DFT results

Formula & Space group & Case & Functional & Remark & Anharmonic fundamental wavenumber (along this mode alone) [cm-1] & Anharmonic first-overtone wavenumber [cm-1] & Anharmonic fundamental wavenumber (with D in place of H) [cm-1] & Anharmonic H/D wavenumber ratio & Anharmonic change of the wavenumber (from the harmonic one) [%] \\
\hline
anatase TiO$_{2}$ & #141 & hydrogen interstitial paired with a substitutional magnesium impurity at the titanium site, charge -1, C1 but nearly Cs symmetry, local vibrational mode: the highest of 2, mainly a stretch of O-H & r²SCAN & - & 3442 & 6701 & 2538 & 1.356 & -4.9 \\
β-Ga2O3 & C2/m & Li on Ga's site next to interstitial H, charge 0, at a 4-fold site of Ga, C1 symmetry, local vibrational mode: the highest of 2, mainly a stretch of O-H & r²SCAN & a nearby empty level may soften the modes too much & 3489 & 6798 & 2573 & 1.356 & -4.7 \\
cubic BAs & F-43m & As on B's site next to interstitial H, charge 0, C3v symmetry, local vibrational mode: the highest of 2, mainly a stretch of As-H & r²SCAN & the neighbours' giving way would lower it by roughly 1% & 1792 & 3518 & 1287 & 1.393 & -3.8 \\